Computed values

crystal & symmetry & case & theory & result \\
\hline
SrCaYAgSe$_4$ & P2/m, No. 10 & - & HSE06 & formation energy -1.80 eV per atom \\
AgH$_4$WNS$_4$ & I-4, No. 82 & As$_{N}$ center, 1 out of 4 & TASK & median optical transition energy E$_{med}$ 5.739 eV \\